Simulation summary

| Compound | Space group | Case | Method | Remark | Result |
|---|---|---|---|---|---|
| InPd2SrSi | P4/nmm | neutral Pd interstitial, 30 atoms per supercell | r2SCAN+D3(BJ) | - | density of states within about 0.4 eV of the Fermi energy 0.472 states/eV per atom |
| ZnNi2La2 | Immm | - | DFT (r2SCAN) | - | density of states within about 0.4 eV of the Fermi energy 0.750 states/eV per atom |
| Ta3TiZrSi4 | P2_1 | - | hybrid DFT (HSE06) | - | density of states within about 0.4 eV of the Fermi energy 0.298 states/eV per atom; enthalpy of mixing ΔH_mix from the P21/c end members Ti2Ta3Si4 and Zr2Ta3Si4 5.352 meV/atom |
| corundum-type titanium sesquioxide | - | Pb-for-Ti substitution, 1/16 substitution | DFT (r2SCAN) | doubtful: the average over energy may be far from the value at the Fermi level itself, and can even change the other way | density of states within about 0.4 eV of the Fermi energy 0.465 states/eV per atom |
| C38-type manganese aluminum germanide | - | As-for-Ge substitution, 1/8 substitution | DFT (r2SCAN) | - | density of states within about 0.4 eV of the Fermi energy 0.362 states/eV per atom; spin polarization near the Fermi level 27.43 %; net spin magnetization integrated over the cell 20.34 Bohr magnetons; largest local magnetic moment (spin contribution) 2.878 Bohr magnetons |
| TaHfSe2Te2 | P-1 | neutral Se antisite on the Te site (next to 1 Hf and 2 Ta), 24 atoms per supercell | vdW-DF-cx | - | density of states within about 0.4 eV of the Fermi energy 0.473 states/eV per atom |
| PbZn2Y2 | P4/mbm | - | vdW-DF3-opt2 | - | density of states within about 0.4 eV of the Fermi energy 0.599 states/eV per atom |
| HfZr4TiN6 | Pm | neutral N vacancy (next to 2 Hf, 1 Ti and 3 Zr), 24-atom cell | AM05 | - | density of states within about 0.4 eV of the Fermi energy 0.358 states/eV per atom |
| Sn5Ge4Si3 | Cm | - | SG4 | - | density of states within about 0.4 eV of the Fermi energy 0.181 states/eV per atom |
| rutile-type ruthenium oxide | - | Si-for-O substitution, 1/16 substitution | BEEF-vdW | - | density of states within about 0.4 eV of the Fermi energy 0.687 states/eV per atom |
| Au3Cu | Pm-3m | Cr substituting for Au, 4.17% Cr | DFT (LDA) | - | density of states within about 0.4 eV of the Fermi energy 0.306 states/eV per atom; spin polarization near the Fermi level -0.05 %; net spin magnetization integrated over the cell 3.896 Bohr magnetons; largest local magnetic moment (spin contribution) 3.423 Bohr magnetons |
| BaIn4Ga3 | P4/mmm | neutral Ga-on-In antisite, 32-atom cell | DFT (r2SCAN) | - | density of states within about 0.4 eV of the Fermi energy 0.309 states/eV per atom |